Crystal; Space group; Theory; Result
CuLaBaS3; #63; r2SCAN; net magnetization 0.00 μB per atom
NdLi5B16O28; #1; r2SCAN; E_hull (compound itself excluded from the hull) 38 meV atom⁻¹